Computed values

We ran r2SCAN+rVV10 on a freestanding Hf0.5Zr0.5O2 membrane with (110) faces and 8 cation layers, derived from the monoclinic P21/c polymorph (strained -1.5% along both in-plane axes, Hf and Zr on alternating atomic planes, nothing adsorbed) (remark: not checked against measurements) and found that its average bond length of 2-fold coordinated O at the surface with the higher vacuum level is 1.98 Å, its mean Bader charge on O atoms coordinated to 2 cations on the higher-vacuum-level face is -1.25 e, its average bond length of 3-fold coordinated O at the surface with the higher vacuum level is 2.09 Å and its mean Bader charge on O atoms coordinated to 3 cations on the higher-vacuum-level face is -1.31 e.